Calculated properties

| crystal | symmetry | case | theory | remark | result |
|---|---|---|---|---|---|
| dissociation of adsorbed CH<sub>3</sub>NH into adsorbed CH<sub>3</sub> and NH on Al/Cu-terminated η2-CuAl(001) (axis setting b < c < a) | - | - | harmonic transition-state theory on r²SCAN+rVV10//rev-vdW-DF2 | the same calculation in rev-vdW-DF2 missed its lab check on barriers | log10 of the forward rate constant in s⁻¹ at 200 °C -10.1; log10 of the forward rate constant in s⁻¹ at 300 °C -5.9; log10 of the forward rate constant in s⁻¹ at 400 °C -2.9; log10 of the site-normalized backward rate constant in s⁻¹ at unit coverages, 300 °C -7.8 |
| hydroxylated (-111) surface of monoclinic ZrO<sub>2</sub> with 4.5 bridging OH groups per nm² | - | band of the bend of OH bonded to two Zr (the lower in wavenumber of 2 such; one mode per cell) at the reacting site before the step O-H* + O-HfCl3* → (O)2HfCl2* + HCl (earlier: HfCl4 binds at O-H and loses Cl as HCl), 1.3 nm² supercell | rev-vdW-DF2 | not checked against measurements | I<sub>IR</sub> per cell (E ⊥ surface) 45 km/mol |
| LaAlO<sub>3</sub> (amorphous) | - | one Kr atom, transition-state structure in one cell's limiting constriction, whose centre lies 1.81 Å from the nearest atom of the undistorted network, shortest contact 2.56 Å from guest Kr to host O | r²SCAN+rVV10 | a learned potential made the glass; bonds of the glass change; what the saddle joins is unconfirmed; the barrier is only a lower bound for its path; a lower path may be missing | q<sub>Bader</sub>(Kr) -0.02 e; displacement of the most displaced atom of the amorphous host 2.07 angstrom; glass strain energy 1.99 eV; residual strain energy after gas removal 0.15 eV |
| SiH<sub>2</sub>Cl<sub>2</sub>* dissociation into SiHCl<sub>2</sub>* and H* on Si-terminated NiSi<sub>2</sub>(111) with 15.6 preadsorbed Ni atoms per nm² | - | 1.15 nm² surface supercell | rev-vdW-DF2 | - | Si-H separation at the saddle point for the dissociating bond 2.45 angstrom; magnitude of the TS imaginary frequency with the slab atoms held fixed 174 1/cm; total net Bader charge of the adsorbed species in the TS geometry -0.22 e; zero-point energy correction to the forward activation energy -0.04 eV |
| rutile TiO2 | P42/mnm | Al on Ti's site next to F on O's site, charge -1, spin 1/2, about C1 symmetry, nucleus: Ti with 6 O at 1.92 to 2.00 Å, 3.57 Å from the atom with the most spin, mean of 2 alike | PBEsol on HSE06 geometries | hardly checked against measurements for such a metal; the orbital term is left out, and may be large | ⁴⁷Ti anisotropic hyperfine coupling b (A∥ = a + 2b) -0.35 MHz |
| rearranged form of amorphous HfO2 with F, then modified (added HF: 3.3 per nm²) | - | recoil ejection of OH from the surface, kick along the outward normal to the group OH as a whole, which has 3 O-Hf bonds to the surface and whose O lies 3.07 Å below the highest atom, 1.19 nm² cell at 0 K, one trajectory after a recoil of 8.114 eV | r²SCAN molecular dynamics | a learned potential made the glass | Δz(OH, t = 5.74 fs) 0.54 angstrom; Δz(OH, t = 12.19 fs) 1.07 angstrom; Δz(OH, t = 18.68 fs) 1.50 angstrom; Δz(OH, t = 29.12 fs) 2.03 angstrom; Δz(OH, t = 42.58 fs) 2.54 angstrom; Δz(OH, t = 58.92 fs) 3.04 angstrom |
| pre-reactive complex in the gas-phase insertion reaction of WO<sub>2</sub>Cl<sub>2</sub> with GeH<sub>2</sub> to give WO<sub>2</sub>(GeH<sub>2</sub>Cl)Cl | - | S = 0 | PBE0-D3(BJ)//ωB97X-D3(BJ) | not checked against measurements | H(298 K) − ΣH(free reactants, 298 K) -102.2 kJ mol⁻¹ |
| otherwise clean 2×2 reconstruction of the InP(111)A face | - | reaction H* + H* → H2(g) (recombinative desorption) at two bonded surface atoms (In-H and P-H), surface cell area 1.80 nm² | ωB97M-V//r²SCAN+rVV10 | r2SCAN+rVV10 missed its lab check on barriers; a higher saddle may lie on the way | activation energy 1.89 eV; ΔE‡_rev (adsorbed products) 1.77 eV |